diffusion of Mg along the Cu(111)–α-Al2O3(0001) coincidence boundary, Al2O3 being Al-terminated, matched at 13:4 surface cells, rotated by 13.9°, Al2O3 strained by -4.2% and -4.2% | DFT (PBEsol) (remark: the same calculation in r2SCAN missed its lab check; an idealized interface; metastable, as the host can rebuild around the defect; the cell's two interfaces act on each other across the thin layer) | relative stability of the Mg_Cu–V_Cu pair (energy above the most stable Mg state there): 0.11 eV | ΔE of the Mg interstitial or interstitialcy vs. the most stable Mg configuration there: 0.64 eV